Computed values

crystal; case; functional; remark; result
gaseous N,N'-dimethyl-2,4-pentanediimine (enamine) (Hnacnac); "N atom (bonded to H and 2 C; donating an H bond to N), isolated molecule"; HSE06 ΔSCF on r²SCAN+rVV10 geometries; -; "N 1s core-electron binding energy (CEBE) relative to vacuum after calibration to a single measured line 404.39 eV; N 1s chemical shift referenced to the nitrogen atom bonded to 3 H in the free NH₃ molecule -1.13 eV"
the reaction SiH3* → SiH2* + H* on Ni/Si-terminated NiSi(010) (axes b < a < c); -; r²SCAN+rVV10//rev-vdW-DF2; "the same calculation in rev-vdW-DF2 missed its lab check; a pose with a barely broken bond is lower"; activation energy (E_a) relative to the adsorbed reactant state 0.38 eV
amorphous SiO₂ surface bearing 4.1 OH groups per nm²; "reaction C2F3O2* + H* → CF3COOH at a full inhibitor layer of CF3COOH (bound by CF3COOH + OH* → C2O2F3* + H2O; 3.4 per nm²), 1.45 nm² cell"; transition-state theory on HSE06-D3(BJ)//r²SCAN+rVV10; "r2SCAN+rVV10 missed its lab check on layers' densities and losses; a lower path may exist; one patch of a glass that a learned potential made; the adsorbed product is no minimum; the loss may only thin the layer; the products lie above the transition state; the slab has a lower form"; "log10 of the net rate per site in s⁻¹ at 150 °C, ignoring competing reactions 2.6; log10 of the net rate per site in s⁻¹ at 250 °C, ignoring competing reactions 5.5; log10 of the net rate per site in s⁻¹ at 350 °C, ignoring competing reactions 7.2; log10 of the net rate per site in s⁻¹ at 450 °C, ignoring competing reactions 8.1"
clean Si(100)-p(2×2) surface with asymmetric dimers; "O atom (in C6H15O3Si; bonded to C and Si; one of 2 alike) of reacted Si(OEt)4 (split into C6H15O3Si (on Si) and C2H5O (on Si)), coverage 0.85 per nm²"; PBEsol ΔSCF on r²SCAN+rVV10 geometries; "its lab check passed, but had no case like this; other products may be lower"; O 1s binding energy (referenced to the vacuum level of the adsorbate-free surface, calibrated to one measured line) 537.82 eV
dissociative electron capture by gaseous IrF(CO)₂ to form the IrF(CO)⁻ anion and neutral CO; -; r²SCAN-D4//ωB97X-D3(BJ); not checked against measurements; thermochemical threshold at 0 K -0.16 eV
Ti(C2H4)CpCl2 adsorbed on Al-terminated Al3Ti(110); -; RPBE//rev-vdW-DF2; "the same calculation in rev-vdW-DF2 missed its lab check; some starts fell apart, so it may be short-lived"; formation energy w.r.t. Ti(s) + CH₄(g) + HCl(g) + H₂(g) 6.07 eV
B-tantalum pentoxide; Bi incorporated on the Ta sublattice (Bi_Ta); r2SCAN meta-GGA; -; "shortest Bi–O bond length, q = +2 2.00 Å; Bi off-site displacement, q = +2 0.27 Å; shortest Bi–O bond length, q = +1 2.05 Å; Bi off-site displacement, q = +1 0.11 Å; shortest Bi–O bond length, q = 0 2.02 Å; Bi off-site displacement, q = 0 0.04 Å"
a-Si₃N₄ with an areal density of 4.3 per nm² for NH₂ and 4.3 per nm² for NH; "RuO4 adsorbed on a full inhibitor layer of 2,2,6,6-tetramethyl-3,5-heptanedione (enol) (bound by Hthd + NH2* → C11H19O2* + NH3; 1.7 per nm²), 1.16 nm² cell"; r²SCAN+rVV10; "its electronic state is in doubt; one patch of a glass that a learned potential made; the slab has a lower form"; "nearest-neighbour distance from the molecule's O to inhibitor H 2.48 Å; precursor Ru height relative to the top of the undisturbed layer (highest heavy atom) 0.9 Å; net Bader charge of the adsorbed molecule -0.27 e"